Calculations on an In vacancy near the interface of Al2O3 on cation-terminated In0.5Ga0.5As(001) (9.3 Å into the In0.5Ga0.5As from interface 2, the lower cation-terminated (001) face of In0.5Ga0.5As against Al2O3, at a site bonded to 4 As) with HSE06 (remark: one site in one model; this method missed its lab check) yield an isotropic 75As hyperfine parameter at the most spin-polarized atom in charge state -1 of 154.7 MHz.